A Zn atom (neighbours O at 1.93, 1.95, 2.08 and 2.10 Å; H at 1.79 Å; nearest metal Zn at 2.94 Å; 1.79 Å from the defect) at interstitial H (charge 0; as H on metal; nearest metals Zn at 1.8 Å, Zn at 1.9 Å, Zn at 2.8 Å, Zn at 3.1 Å and Ga at 3.3 Å) in amorphous oxide of Ga and Zn in the atomic ratio 2:1 was studied in LAK on r2SCAN geometries (remark: a learned potential made the glass; the isotropic part lacks core polarization; this form is never the stable one in HSE06), where its isotropic part of the ⁶⁷Zn hyperfine interaction equals -48.2 MHz, its ⁶⁷Zn hyperfine tensor eigenvalue closest to zero equals -30.8 MHz, its ⁶⁷Zn hyperfine coupling Ayy (intermediate-magnitude principal value) equals -51.3 MHz and its ⁶⁷Zn hyperfine coupling Azz (largest-magnitude principal value) equals -62.7 MHz.
Within DFT-PBEsol, the band of the scissor of NH2 bonded to Si (2 modes per cell) at the reacting site after the step N-H* + HfCp(NMe2)3 → N-Hf(C5H5)(NMe2)2* + HNMe2 on β-Si3N4(0001) surface terminated with 6.0 NH2 and 6.0 NH per nm² (lateral cell size 1.5 nm²) (remark: not checked against measurements; the product may have lower forms) is found to have an IR band intensity per simulation cell (electric field along the surface normal) of 12 km/mol.
gaseous BBr2⁺ (singlet, cation of: boron dibromide) was studied in ωB97X-D3(BJ), where its vibrational wavenumber in the harmonic approximation (mode 1 out of 4, lowest first) equals 283 cm^-1, its vibrational wavenumber in the harmonic approximation (mode 2 out of 4, lowest first) equals 285 cm^-1, its vibrational wavenumber in the harmonic approximation (mode 3 out of 4, lowest first) equals 340 cm^-1 and its vibrational wavenumber in the harmonic approximation (mode 4 out of 4, lowest first) equals 1290 cm^-1.
Within harmonic transition-state theory on r2SCAN+rVV10//rev-vdW-DF2, SiCl2CH3* → SiClCH3* + Cl* on the Si-terminated NbSi2(10-12) surface (remark: the same calculation in rev-vdW-DF2 missed its lab check on barriers) is found to have a 200 °C forward rate constant, log10(k/s⁻¹) of 9.3, a 300 °C forward rate constant, log10(k/s⁻¹) of 9.9, a 400 °C forward rate constant, log10(k/s⁻¹) of 10.3 and a 300 °C reverse rate constant per site at unit coverages, log10(k/s⁻¹) of 5.9.
triclinic KHg (space group P-1, triclinic) (r2SCAN-optimized geometry with lattice parameters a < b < c) was studied in DFT-HSE06, where its ρλ (constant λ, from direction-averaged σ) equals 41.0 ×10⁻¹⁶ Ω m².
Within r2SCAN with HSE06 band edges, Mo on B's site in BN (space group F-43m) is found to have a zero-phonon line energy E_ZPL for capture of a hole by the defect with charge 0 of 4.02 eV, a Franck–Condon relaxation energy on hole trapping by the 0 charge state of 0.49 eV, a mean phonon energy Eph for capture of a hole by the 0 charge state of 110 meV, a HR factor S, lower limit (h⁺ capture, charge state 0) of 4.4, a classical activation barrier to radiationless hole capture at a centre of charge 0 of 6.39 eV and an emission bandwidth at 300 K for hole capture by a center of charge 0 of 0.55 eV.
Within r2SCAN with HSE06 band edges, Zn_In in indium nitride (remark: this method missed its lab check) is found to have a max. stable charge state q of 0.00 e and a lowest stable net charge of -1 e.
Within harmonic transition-state theory on r2SCAN+rVV10//rev-vdW-DF2, the reaction CCHCHCHCCHCHC* → CHCHCHC* + CCHCHC* on Rh(111) (remark: the same calculation in rev-vdW-DF2 missed its lab check on barriers; the slab's lower magnetic state isn't used) is found to have a 200 °C forward rate constant, log10(k/s⁻¹) of -1.3, a 300 °C forward rate constant, log10(k/s⁻¹) of 1.4, a 400 °C forward rate constant, log10(k/s⁻¹) of 3.2 and a 300 °C reverse rate constant per site at unit coverages, log10(k/s⁻¹) of 1.9.
A Mo atom (in ClMoO2; bonded to 2 O and Cl, and to 2 O of the surface) of the adsorbed product of the step MoO2Cl2 → MoO2Cl* + Cl* on clean β-Ga2O3(010) surface (coverage = 0.73/nm2) was studied in HSE06 ΔSCF on r2SCAN+rVV10 geometries (remark: its lab check passed, but had no case like this; the surface is metastable, as it has a lower form; its calibration, in a metal, may not carry over; the product may have lower forms; less sure, as electrons probably drifted into a level that the hole pulls down; functionals disagree widely; less sure for a transition metal in a compound), where its Mo 3d5/2 binding energy (referenced to the vacuum level of the adsorbate-free surface, calibrated to one measured line) equals 239.36 eV.
the gas-phase reaction [NiBr2]2 → 2 NiBr2 was studied in a collision-limit estimate on ωB97M-V//PBE0-D3(BJ) (remark: not checked against measurements; spin-contaminated; a ground state's spin is unsure), where its log₁₀ of the upper-bound high-pressure-limit rate coefficient in s⁻¹ at 200 °C equals 3.0, its log₁₀ of the upper-bound high-pressure-limit rate coefficient in s⁻¹ at 300 °C equals 5.4 and its log₁₀ of the upper-bound high-pressure-limit rate coefficient in s⁻¹ at 400 °C equals 7.2.
Within r2SCAN + Boltzmann transport with a constant mean free path, half-Heusler HfRuSb (r2SCAN-optimized geometry) (remark: not checked against measurements) is found to have a three-axis average of the transverse orbital MR at a field-mean free path product of 100 T nm of 0.50 %, a three-axis average of the transverse orbital MR at a field-mean free path product of 1000 T nm of 20 %, an orbital Δρ∥/ρ0 averaged over three axes at Bℓ = 100 T·nm of 0.38 % and an orbital Δρ∥/ρ0 averaged over three axes at Bℓ = 1000 T·nm of 14 %.
the reaction cyclo[CH2CH2CH2CH2CH2]* → cyclo[CH2CH2CH2CH2CH]* + H* on Si-terminated ZrSi2(021) (axes c < a < b) was studied in harmonic transition-state theory on RPBE//rev-vdW-DF2 (remark: the barrier may be too low, as DFT didn't follow the whole path; the reactant is unbound in this method, so this means little), where its 200 °C forward rate constant, log10(k/s⁻¹) equals -2.5, its 300 °C forward rate constant, log10(k/s⁻¹) equals -0.1 and its 400 °C forward rate constant, log10(k/s⁻¹) equals 1.6.